First-principles data

formula & space group & method & bulk modulus K [GPa] \\
\hline
Sc$_{8}$Si$_{7}$O$_{24}$(PO$_{4}$) & #8 & PBEsol & 159 \\
Cu$_{8}$Ag & #139 & r2SCAN & 153 \\
RbSbSe$_{2}$ & #2 & r2SCAN+rVV10 & 19 \\
RbK2ScV2O8 & P-3m1, #164 & r2SCAN & 58 \\
Mo$_{3}$Mn$_{3}$B$_{8}$ & #25 & r2SCAN & 266 \\
Sr2Zn2Al & Immm & r2SCAN & 34 \\
Na$_{2}$Hg$_{2}$Se$_{3}$ & #15 & r2SCAN & 30 \\
Pd$_{3}$S$_{8}$ & #148 & r2SCAN & 76 \\
Y$_{6}$C$_{2}$N & #12 & r2SCAN+rVV10 & 71 \\
AlMoO3 & P21/m & r2SCAN+U & 126 \\
BaMg$_{2}$Ge$_{2}$ & #139 & r2SCAN+rVV10 & 50 \\
AgAl$_{8}$ & #139 & r2SCAN & 94 \\
Pd$_{17}$In$_{4}$Se$_{4}$ & #87 & r2SCAN & 106 \\
ZnZr$_{4}$N$_{3}$ & #194 & r2SCAN & 180 \\
Cu3FeS4 & P3m1 & r2SCAN & 82 \\
ZrAl$_{4}$C$_{4}$ & #164 & PBEsol & 182 \\